{"compound": "MgC2", "space_group": "I4/mmm", "method": "DFT-PBEsol", "lowest zone-center optical phonon frequency (negative if imaginary) [cm^-1]": 170.2, "relative permittivity ε_r (electronic contribution, averaged over directions)": 4.615, "long-wavelength refractive index n_∞ averaged over polarisation directions": 2.148, "birefringence Δn (n_e − n_o)": 0.377}
{"compound": "orthorhombic In4N3As", "space_group": "Amm2", "system": "(010)-plane biaxial strain: +1%", "method": "DFT-PBE", "average volume per atom [Å^3/atom]": 19.3}